First-principles data

r2SCAN+rVV10 predicts that a (100) superlattice of rutile TiO2 and SnO2 (7 and 1 cation planes in turn, stress-free, space group P2/m) (remark: not checked against measurements; the rutile cell can't hold a distortion that may lower it) has a Sn effective coordination number of 6, a maximum displacement of tin atoms from their ideal sites of 0.00 angstrom and a maximum displacement of oxygen atoms from their ideal sites of 0.11 angstrom.

r2SCAN+rVV10 predicts that ZrO2 (Pca2₁) doped with Sn at 6.25% of the cation sublattice ((111) film, equibiaxial strain -2%, one SQS realization, cell contents Zr30Sn2O64) has an effective coordination number of tin of 6.7, an average length of bonds to Sn of 2.111 angstrom, an effective coordination number of zirconium of 6.8, an average length of bonds to Zr of 2.133 angstrom, an effective coordination number of oxygen of 3.4 and an average length of bonds to O of 2.130 angstrom.